At the r²SCAN level, a neutral silver vacancy (next to 5 Ag and 7 Cu) in Ag3Cu4 in P1 (supercell of 35 atoms) shows a mean radial displacement of the defect's first coordination shell (positive outward) of -0.057 Å and a maximum host-atom displacement of 0.111 Å.
At the r²SCAN level, a neutral Se vacancy (site 3 of 3) in Cd4SnSe5 in C2/m (30-atom cell) shows a mean radial displacement of the defect's first coordination shell (positive outward) of 0.156 Å and a maximum host-atom displacement of 0.166 Å.
At the PBEsol level, a neutral rhodium vacancy in TiRhCo4 in F-43m (supercell of 24 atoms) (remark: doubtful) shows a mean radial displacement of the defect's first coordination shell (positive outward) of -0.001 Å and a maximum host-atom displacement of 0.004 Å.
At the r²SCAN level, a neutral Sc vacancy in ScBi3S6 in P21/m (40-atom cell) shows a mean radial displacement of the defect's first coordination shell (positive outward) of 0.193 Å and a maximum host-atom displacement of 0.538 Å.